First-principles data

At the r2SCAN level, rhombohedral LiMnF3 in R-3c, rhombohedral (remark: not the ground state; doubtful: it includes the strain energy of another functional's geometry) shows a total energy with respect to the Pccn structure of 19.69 meV per atom.